Computed values

Task: estimate the HSE06 ΔSCF result for a Ga atom (bonded to 3 N at 1.90 to 1.96 Å and 1 F at 1.99 Å; bonded to the added F; 0.9 Å into the Al0.25Ga0.75N from the interface at the metal face (0001) of Al0.25Ga0.75N) at a Ga dangling bond (backed by three N) with added F (charge 0; 0.2 Å into the Al0.25Ga0.75N from the interface at the metal face (0001) of Al0.25Ga0.75N) in a stack of SiO2 on the polar faces of Al0.25Ga0.75N (remark: atoms' shifts narrowly missed their lab check; one small model of the interface).
Answer: Ga 2p binding energy shift with respect to the same atom without the defect 1.13 eV

Q: What does RPBE//rev-vdW-DF2 give for the surface reaction CHCCH(CH)O_ads → CHCHO_ads + CHC_ads over Ir(100)?
A: The barrier height from the adsorbed reactant to the transition state is 0.57 eV.

Q: What does HSE give for a complex of a Ga-on-Al substitution and a B-on-Al substitution (Ga_{Al}–B_{Al}) in wurtzite aluminum nitride (charge +1, spin 1/2, about C1 symmetry)?
A: The total net spin on aluminum atoms is 0.01 electrons, the total net spin on boron atoms is 0.00 electrons, the total net spin on gallium atoms is 0.00 electrons and the total net spin on nitrogen atoms is 0.99 electrons.

Q: What does r2SCAN with semicore states give for an O atom (bonded to 2 In and 2 Ga at 1.84 to 2.23 Å) in amorphous InGaZnO_x (In/Ga/Zn molar ratio 2/1/2) (defect-free, quenched sample 6) (remark: such values missed their lab check; a learned potential made the glass)?
A: The C_Q(¹⁷O) is 2.33 MHz.

Q: What does r²SCAN give for a complex of a Zr-on-Si substitution and a S-on-O substitution (Zr_{Si}–S_{O}) in α-quartz silica (P3221, #154) (in its lowest form at each charge) (remark: the supercell may bias an open shell's anisotropy; not checked against measurements)?
A: The dE_f/dε_∥ ((001) biaxial strain, tension positive, charge state +1, EF = E_VBM) is -111 meV/%, the strain sensitivity of the defect formation energy under [100] uniaxial tensile stress, signed minimum over orientations (q = +1, Fermi level at VBM) is -100 meV/% and the maximum strain derivative of the defect formation energy over orientations, uniaxial tension along [100], charge state +1, Fermi level at the VBM is 45 meV/%.

Task: estimate the DD-r2SCAN result for a complex of a vacant O site and a Nb-on-Hf substitution (Va_{O}–Nb_{Hf}) in monoclinic hafnia (P21/c, #14) (in its lowest form at each charge) (remark: not checked against measurements).
Answer: relaxation volume of the defect with charge +1, electron chemical potential at the VBM -4.4 Å^3, relaxation volume in charge state +1 with the Fermi level at the conduction band minimum -3.2 Å^3, dE_f/dε_∥ ((001) biaxial strain, tension positive, charge state +1, EF = E_VBM) 102 meV/% and first derivative of the defect formation energy with respect to tensile strain, [100] uniaxial stress, q = +1, Fermi level pinned at the top of the valence band 60 meV/%

Task: estimate the harmonic transition-state theory on optB88-vdW//rev-vdW-DF2 result for the reaction Ru(acac)2(CO)2* → Ru(acac)2(CO)* + CO* on Ru(0001) predosed with 13.2 Al per nm² (1.59 nm² cell, acac: acetylacetonate) (remark: the same calculation in rev-vdW-DF2 missed its lab check on clean surfaces' barriers; the barrier may be far too high, as the path may not begin at the reactant's lowest pose; the surface itself rearranges; the search may have missed a lower arrangement of the layer; may be too fast, as any rise to the separated fragments isn't counted).
Answer: log10 of the fraction of gas-phase collisions with the surface that lead to reaction at 300 °C 0.0

Task: estimate the r²SCAN result for a Zn atom (bonded to 3 O and 1 H; to 4 O without the defect; 1.80 Å from the defect) at an O vacancy holding two H (charge +2; as one H on metal and a hydroxyl; the missing O was bonded to 1 In, 1 Ga and 2 Zn; nearest metals Ga at 1.9 Å, Zn at 2.0 Å, In at 2.6 Å, Ga at 3.3 Å and Zn at 3.5 Å) in amorphous In-Ga-Zn oxide (In:Ga:Zn = 1:1:4) (remark: such values missed their lab check; a learned potential made the glass; the structure isn't a minimum in HSE06).
Answer: electric quadrupole interaction constant C_Q(⁶⁷Zn) -21.3 MHz and asymmetry parameter η of the electric field gradient tensor 0.79

Q: What does r²SCAN give for an O atom (bonded to 2 In and 2 Ga; 3.33 Å from the defect) at an O vacancy (charge +2; the missing O was bonded to 1 In and 2 Ga; nearest metals In at 2.2 Å, Ga at 2.4 Å, Ga at 2.8 Å, Ga at 2.9 Å and Zn at 3.0 Å) in amorphous In-Ga-Zn oxide (In:Ga:Zn = 1:3:2) (remark: not checked against measurements; a learned potential made the glass; without the cell's charged background, about 0.2 eV higher per unit of positive charge; with the core hole its sign may differ)?
A: The O 1s XPS binding energy shift (initial-state approximation) referenced to the mean of all O sites in the defect-free film is 0.59 eV and the initial-state oxygen 1s core-electron binding energy minus that of the same atom without the defect is 0.38 eV.

Q: What does HSE give for an N vacancy with 2 H atoms added near the interface between Si2N2O and Si(001) (0.2 Å into the Si from interface 1) (remark: one site in one model; the passivant doesn't stay bonded at the defect; the defect moves or rebonds away from this site)?
A: The net spin magnetic moment in charge state +3 is 0.00 μ_B.

Q: What does ωB97M-V/SMD//B3LYP-D4 give for the Si–N bond-breaking reaction between OH⁻ and a cluster mimicking silicon nitride (Si(NH2)2(OH)-NHSiH3) under aqueous conditions (2 further explicit waters, etchant at 1 mol/L, an alternative to the lowest path found, associative path) (remark: this method missed its lab check; ωB97M-V's Si-N barriers are far below those from measured etch rates)?
A: The Gibbs free energy barrier at 25 °C (largest rise from the reactants or any preceding minimum) is 60.9 kJ/mol.

Q: What does HSE06 on r2SCAN geometries give for an O atom (bonded to 1 In and 3 Zn; 3.69 Å from the defect) at two interstitial H from a split H2 (charge 0; as one H on metal and a hydroxyl; the metals nearest to either H are Zn at 1.6 Å, Zn at 2.4 Å, Zn at 2.5 Å, In at 2.6 Å and In at 2.7 Å) in amorphous In-Zn mixed oxide with a molar In-to-Zn ratio of 1:5 (remark: such values missed their lab check; a learned potential made the glass; includes a lasting rearrangement of the glass)?
A: The C_Q(¹⁷O) is 4.29 MHz.

Task: estimate the B3LYP-D4/C-PCM result for the fourth transition state in the aqueous cleavage of the Si-Si bond of SiH3-SiH3 (a cluster model of silicon) by F⁻ (2 further explicit waters, etchant at 1 mol/L, associative path; at this point: H transfer).
Answer: Si(central)–Si(leaving) bond length 4.350 Å and imaginary frequency (absolute value) 684 cm-1

Q: What does HSE give for a complex of a Si-on-Zr substitution and a C-on-O substitution (Si_{Zr}–C_{O}) in monoclinic zirconium dioxide (charge +3, spin 1/2, on the O site with 3 Zr at a mean 2.09 Å, about C1 symmetry, nucleus: O with 1 Si at 1.74 Å and 3 Zr at 2.21 to 2.46 Å, 2.63 Å from the atom with the most spin)?
A: The PAW-sphere p spin population of the atom is 0.012 electrons.

Q: What does r²SCAN give for Se dopant on the Ge lattice site at the Shockley partial with 90° between its line and Burgers vector in germanium (Ge) (Fd-3m, #227) (Burgers vector 1/6⟨112⟩, line along ⟨110⟩, glide plane (111), core structure: glide set, with the double-period reconstruction, one defect per 16.1 Å of line)?
A: The nearest-neighbor distance of Se in bulk, q = +1 is 2.62 Å, the Löwdin partial charge of Se in the bulk for the +1 charge state is 0.03 e and the local magnetic moment of Se in the bulk host, charge state +1 (Hirshfeld partitioning) is 0.04 μ_B.

Task: estimate the r2SCAN on r2SCAN+rVV10 geometries result for an N atom (bonded to 3 F, and to Ti of the surface) of intact adsorbed NF3 on clean (101)-oriented anatase-type TiO2 surface (coverage 0.86 per nm²) (remark: at best metastable, as a reacted form is lower).
Answer: N Bader charge (ground state) 0.84 e

Q: What does ωB97M-V/C-PCM//B3LYP-D4 give for the reaction of ClO⁻ with SiH(OH)-Si in aqueous solution (Si-Si bond oxidation, (100)-like edge of a Si10 cage cluster capped with H) (3 further explicit waters, etchant at 1 mol/L, multistep oxidation) (remark: this method missed its lab check)?
A: The G_rel of the reactant complex (RC) at 25 °C, with the infinitely separated reactants set to zero is 15.8 kJ/mol, the Gibbs free energy of the first transition state (Si-O bond formation) relative to the separated reactants at 25 °C is 36.0 kJ/mol, the G(adduct intermediate) − G(separated reactants) at 25 °C is 15.5 kJ/mol, the Gibbs energy of the second transition state relative to the separated reactants (Si-O forms, Si-Si breaks and O-Cl breaks, 25 °C) is 31.7 kJ/mol and the relative Gibbs energy of the post-reaction complex (25 °C, separated reactants as zero) is -471.1 kJ/mol.

Task: estimate the r2SCAN+rVV10 result for a neutral Ga atom on Si's site in hydrogen-terminated Si(001)-2×1 surface (2.36 nm² cell).
Answer: change in the cell's outward dipole (with Ga in the top atomic layer, from the slab with Ga in the ninth atomic layer) -0.33 e Å, change in the cell's outward dipole (with Ga in the third atomic layer (between the dimer rows), from the slab with Ga in the ninth atomic layer) -0.32 e Å, change in the cell's outward dipole (with Ga in the third atomic layer (under a dimer row), from the slab with Ga in the ninth atomic layer) -0.34 e Å, change in the cell's outward dipole (with Ga in the fourth atomic layer (under a dimer row), from the slab with Ga in the ninth atomic layer) -0.26 e Å, change in the cell's outward dipole (with Ga in the sixth atomic layer, from the slab with Ga in the ninth atomic layer) -0.15 e Å and change in the cell's outward dipole (with Ga in the top atomic layer, without that site's H, from the slab with Ga in the ninth atomic layer) 0.03 e Å

Q: What does DD-PBE0 on HSE06 geometries give for a complex of a Sc-on-Ga substitution and a Mn-on-Ga substitution (Sc_{Ga}–Mn_{Ga}) in wurtzite gallium nitride (P63mc, #186) (charge 0, spin 2, about Cs symmetry, nucleus: Ga with 4 N at 1.94 to 1.95 Å, 3.13 Å from the atom with the most spin, mean of 2 alike)?
A: The e²qQ/h for ⁶⁹Ga is -2.56 MHz and the spin density integrated over the atom's Voronoi cell is 0.010 electrons.

Task: estimate the r²SCAN result for La impurity in tungsten (W) (Im-3m, #229) (remark: this method missed its lab check on differences between solutes; may not be converged with the cell's size; this route is in doubt).
Answer: activation energy for vacancy-mediated diffusion at equilibrium, referenced to the most stable site 4.86 eV

Q: What does LAK on r2SCAN geometries give for an O atom (bonded to 3 In; 2.84 Å from the defect) at an O vacancy holding one H (charge -1; as H on metal; the missing O was bonded to 3 In and 1 Ga; nearest metals In at 2.1 Å, In at 2.2 Å, Ga at 2.5 Å, In at 2.7 Å and In at 3.6 Å) in amorphous In-Ga oxide (In:Ga = 3:1) (remark: such values missed their lab check; a learned potential made the glass; it may ionize in a larger cell; metals trap two of the electrons, and in HSE06 such forms are almost never as stable as charge +1)?
A: The C_Q(¹⁷O) is 4.72 MHz.

Q: What does LAK on r2SCAN geometries give for an O atom (bonded to 1 In and 2 Zn at 1.85 to 2.02 Å) in amorphous In-Zn mixed oxide with a molar In-to-Zn ratio of 1:1 (defect-free, quenched sample 6) (remark: such values missed their lab check; a learned potential made the glass)?
A: The C_Q(¹⁷O) is 4.47 MHz.

Q: What does r2SCAN-D4//ωB97X-D3(BJ) give for the gas-phase ion-pair formation e⁻ + SnH3(hmds) → SnH3⁻ + hmds⁺ (rearranged) + e⁻ (hmds: bis(trimethylsilyl)amido) (remark: not checked against measurements)?
A: The 0 K thermochemical threshold energy is 7.04 eV.

Task: estimate the GGA-PBEsol result for a (597)-oriented surface of nickel disilicide (NiSi2) (fluorite structure, unreconstructed, terrace ending in a whole Si-Ni-Si layer, vicinal to (111), lowest-energy edge termination in PBEsol at midway chemical potentials, whose least coordinated atom is Si with 5 neighbours, stoichiometric) (remark: not checked against measurements).
Answer: surface energy 1.39 J/m2

Task: estimate the RPBE//rev-vdW-DF2 result for a SiH4 surface species on the silicon termination of C54-TiSi2(111) with CH3 preadsorbed at an areal density of 10.3 nm⁻² (1.36 nm² cell) (remark: the same calculation in rev-vdW-DF2 missed its lab check on clean surfaces; the surface itself rearranges; a pose with a barely broken bond is lower; an adsorbed state may be short-lived; the layer has a lower arrangement that the search missed; may include a further rebuilding of the surface).
Answer: change in E_ads with respect to the pristine surface (positive = less strongly bound) 0.01 eV

Q: What does LAK on r2SCAN geometries give for a Ga atom (with a share of the trapped electrons; neighbours O at 1.85, 1.92 and 1.94 Å; nearest metal Ga at 2.47 Å; 3.11 Å from the defect) at interstitial H (charge -1; as a hydroxyl; nearest metals Ga at 2.6 Å, In at 2.7 Å, Ga at 2.8 Å, Ga at 3.1 Å and Ga at 3.2 Å) in amorphous In-Ga mixed oxide with a molar In-to-Ga ratio of 1:5 (remark: such values missed their lab check; a learned potential made the glass; metals trap two of the electrons, and in HSE06 such forms are almost never as stable as charge +1; includes a lasting rearrangement of the glass)?
A: The ⁷¹Ga QCC (C_Q) is -28.4 MHz and the asymmetry parameter η of the electric field gradient tensor is 0.36.

Q: What does r²SCAN give for an In atom (bonded to 5 O; to 6 O without the defect; 2.64 Å from the defect) at interstitial H (charge -1; as H on metal; nearest metals In at 1.8 Å, Zn at 2.0 Å, In at 2.6 Å, Ga at 3.0 Å and Ga at 3.2 Å) in amorphous In-Ga-Zn oxide (In:Ga:Zn = 4:1:1) (remark: not checked against measurements; a learned potential made the glass; usually not the lowest form at this charge; without the cell's charged background, about 0.2 eV higher per unit of positive charge; with the core hole its sign may differ)?
A: The In 1s XPS binding energy shift (initial-state approximation) referenced to the mean of all In sites in the defect-free film is 0.02 eV and the initial-state indium 1s core-electron binding energy minus that of the same atom without the defect is 0.24 eV.

Task: estimate the DD-r2SCAN result for a complex of an interstitial H atom and an Y-on-Zr substitution (H_{i}–Y_{Zr}) in HZO (HfZrO4) (Pc, #7) (net spin 1 μB at charge -1 and 0 μB at charge -2, in a metastable form at charge -2) (remark: one charge is never the lowest (negative U); such values missed their lab check).
Answer: E_abs for electron photoemission to the conduction band from q = -2 (vertical) 5.25 eV

Q: What does r2SCAN+rVV10 on rev-vdW-DF2 geometries give for an ordered monolayer of C6H6O (R-OH → RO* + H*, R = phenyl, H* on a surface anion) on bare α-Al2O3(1-102) slab (4.11 molecules per nm², 2 per cell) (remark: not checked against measurements)?
A: The SAM formation energy per molecule vs the unfunctionalized surface and gas-phase precursor (negative if exothermic) is -2.27 eV.

Q: What does r2SCAN ΔSCF on r2SCAN+rVV10 geometries give for a C atom (in C3H8N; bonded to 2 H, N and C) of the adsorbed product of the step Zr(NEtMe)4 → Zr(NEtMe)3* + NEtMe* on clean TiN(100) (coverage 0.86 per nm²) (remark: not checked against measurements; the product may have lower forms; the hole is probably overscreened in this small cell)?
A: The core-level C 1s binding-energy shift (relative to C bonded to 2 H, N and C in gaseous Zr(NEtMe)4, after adding the adsorbate-free surface's work function) is -1.65 eV and the final-state (screening) part of the C 1s shift (relative to C bonded to 2 H, N and C in gaseous Zr(NEtMe)4, after adding the adsorbate-free surface's work function) is -1.91 eV.

Task: estimate the RPBE on rescaled rev-vdW-DF2 geometries result for Si-terminated NbSi2(10-12) with subsurface interstitial B (1.0 B atoms/nm², most stable site 2.15 to 4.3 Å deep) (remark: the same calculation in rev-vdW-DF2 missed its lab check on pure metals).
Answer: E_abs = E(host + B) − E(host) − [E(BH3, gas) − 3/2 E(H2, gas)] -0.46 eV and energy relative to the B adatom 0.46 eV

Q: What does HSE06-D3(BJ) on r2SCAN+rVV10 geometries give for a parallel bilayer of GaSe-type InTe midway between AbbA BccB and AbbA CaaC stacking (sites lettered from the bottom, anions in capitals) (remark: not checked against measurements; sensitive to the layer spacing, which this method didn't relax)?
A: The sliding energy measured from the AbbA BccB registry is 40.01 meV per unit cell.